A nanosheet of orthorhombic germanium monosulfide (1 ML) was studied in rev-vdW-DF2, where its mean nearest-neighbour distance equals 2.415 angstrom, its distance between the outermost atomic planes equals 2.579 angstrom, its lattice parameter a equals 3.675 angstrom and its unit-cell parameter b equals 4.324 angstrom.

A (0 1 0) slab of sinoite (disilicon dinitride oxide) (11.1-Å-thick slab) was studied in PBE, where its mean nearest-neighbour distance equals 1.660 angstrom, its extent of the slab's atomic coordinates along the surface normal equals 9.774 angstrom and its separation of the closest pair of atoms equals 1.613 angstrom.

the (11-20) O2 Sr1 Zr1 surface [R3m, no. 160] (7.3-Å-thick slab) was studied in r2SCAN, where its mean nearest-neighbour distance equals 2.099 angstrom, its extent of the slab's atomic coordinates along the surface normal equals 5.877 angstrom and its separation of the closest pair of atoms equals 1.934 angstrom.

A (1 1 0) slab of lithium metasilicate (Li₂SiO₃) [Cmc2₁, no. 36] (13.7-Å-thick slab) was studied in r2SCAN, where its mean nearest-neighbour distance equals 1.696 angstrom, its extent of the slab's atomic coordinates along the surface normal equals 12.59 angstrom and its separation of the closest pair of atoms equals 1.559 angstrom.

the (0 1 0) Al2 As1 Ga2 P3 surface [Cm, no. 8] (9.8-Å-thick slab) was studied in PBE, where its mean nearest-neighbour distance equals 2.367 angstrom, its extent of the slab's atomic coordinates along the surface normal equals 8.476 angstrom and its separation of the closest pair of atoms equals 2.307 angstrom.

Within PBEsol, the (11-20) C2 Ge5 Si3 surface [R3m, no. 160] (5.4-Å-thick slab) is found to have a mean nearest-neighbour distance of 2.105 angstrom, an extent of the slab's atomic coordinates along the surface normal of 4.849 angstrom and a separation of the closest pair of atoms of 1.508 angstrom.

Within PBEsol, the (0 1 0) Ga1 In2 N6 Sc3 surface [C2/m, no. 12] (14.4-Å-thick slab) is found to have a mean nearest-neighbour distance of 2.151 angstrom, an extent of the slab's atomic coordinates along the surface normal of 12.76 angstrom and a separation of the closest pair of atoms of 2.014 angstrom.

Within PBEsol, the (100) surface of GaAl4P5 [I-4] (13.0 Å film) is found to have a mean nearest-neighbour distance of 2.326 angstrom, an extent of the slab's atomic coordinates along the surface normal of 12.13 angstrom and a separation of the closest pair of atoms of 2.276 angstrom.

Within PBEsol, the (10-10) Au1 Cu1 Sn2 surface [P-3m1, no. 164] (14.7-Å-thick slab) is found to have a mean nearest-neighbour distance of 2.640 angstrom, an extent of the slab's atomic coordinates along the surface normal of 13.07 angstrom and a separation of the closest pair of atoms of 2.593 angstrom.

Within PBEsol, the (0 1 0) Co2 Mo1 Si2 Ti1 surface [Pmc2₁, no. 26] (20.6-Å-thick slab) is found to have a mean nearest-neighbour distance of 2.345 angstrom, an extent of the slab's atomic coordinates along the surface normal of 19.31 angstrom and a separation of the closest pair of atoms of 2.230 angstrom.

A sheet of Ni2Cl3Br [C2/m] (1 layer) was studied in rev-vdW-DF2, where its mean nearest-neighbour distance equals 2.408 angstrom, its distance between the outermost atomic planes equals 3.027 angstrom and its lattice parameter a equals 6.979 angstrom.

Within PBEsol, the (100) surface of Pt2NiTe3 [C2/m] (8.3 Å film) is found to have a mean nearest-neighbour distance of 2.513 angstrom and an extent of the slab's atomic coordinates along the surface normal of 6.021 angstrom.